At the WC level, the Cs3H2F(110) surface (I4/mmm) (12.2 Å film) (remark: doubtful: it includes the strain energy of another functional's geometry) shows a surface energy of 0.10 J/m2.

At the MACE-MPA-0 (machine-learned potential) level, Ba2CaAg2S4 (C2/m) shows a shear modulus (Hill average) of 20.38 GPa, a Young's modulus (Hill average) of 53.17 GPa, a Poisson's ratio (Hill average) of 0.304, a longitudinal speed of sound in a polycrystal of 3.881 km/s, a transverse speed of sound in a polycrystal of 2.058 km/s and an elastic Debye temperature of 233.4 K.

According to WC, the (101) surface of Ti2V2Mn (I4/mmm) (11.8 Å film) (remark: doubtful: it includes the strain energy of another functional's geometry) has a surface energy of 2.59 J/m2.

According to PBEsol, the (110) surface of V3Mo (Cmcm) (14.6 Å film) has a surface energy of 3.07 J/m2.

At the MACE-MPA-0 (machine-learned potential) level, a neutral vacant platinum site (Vac_{Pt}) (site 3 of 4) in Mg2Pt9Ga (P4/mmm) (24-atom cell, from the pure elements) shows a formation energy of 1.72 eV.

At the HSE06 level, CaZrMn4Si4 (P4/mmm) shows a density of states within about 0.4 eV of the Fermi level of 0.379 states/eV per atom, a spin polarisation near the Fermi level of -12.54 % and a largest spin moment on one atom of 3.549 μB.

According to BEEF-vdW, a (001)-oriented film of HfNb2Ge (about 8 Å thick (on the ordered crystal's own axes)) has a density of states within about 0.2 eV of the Fermi level of 0.936 states/eV per atom.

According to DSH, sodium replacing bismuth (Na_{Bi}) (site 2 of 2) in SrBi2O4 (C2/m) (1 in 8) (remark: doubtful: the moment doesn't fit the electron count, so bands are partly filled on this k-mesh) has a calculated widest gap near the Fermi level of 2.602 eV, a calculated gap between filled and empty levels of 0.000 eV, a net spin moment of the cell of 1 μB and a largest spin moment on one atom of 0.905 μB.

According to r²SCAN, the Ag7Cu3(110) surface (P4mm) (6.0 Å film) (remark: doubtful) has a density of states within about 0.2 eV of the Fermi level of 0.286 states/eV per atom.

At the r²SCAN level, a neutral vacant fluorine site (Vac_{F}) in AlSeO4F (P-1) (28-atom cell) (remark: doubtful: the cell, or its vacuum, may be too small for this result) shows a largest spin moment on one atom of 0.298 μB.

At the r²SCAN+D3(BJ) level, MoWS4 (P-6m2) shows a density of 6.305 g/cm³, a mean distance to the nearest neighbour of 2.403 Å and a mean distance from W to its 6 nearest neighbours of 2.405 Å.

At the r²SCAN level, the Y2Ga3Al3(10-11) surface (R-3m) (10.4 Å film) shows a mean distance to the nearest neighbour of 2.801 Å, a distance between the film's outermost nuclei of 9.104 Å and a shortest distance between two atoms of 2.704 Å.

According to r²SCAN, magnesium replacing silicon (Mg_{Si}) (site 2 of 2) in SiO2 (P-1) (1 in 12) has a mean distance from the doped site to its 4 nearest neighbours of 1.897 Å and a change in volume per atom of 5.300 %.

At the rVV10 level, W2Mo3S6Se4 (Cm) (remark: doubtful) shows an electron effective mass of 0.70 m_e.

According to r²SCAN+D3(BJ)-ATM, a neutral Cu vacancy in a sheet of CuF3 (32-atom cell, F-rich) has a formation energy of 2.08 eV.

At the r²SCAN+SOC level, arsenic replacing selenium (As_{Se}) (site 2 of 3) in HgZn2Se3 (Cc) (1 in 18) (remark: doubtful: it includes the strain energy of another functional's geometry) shows a substitution energy of 1.81 eV.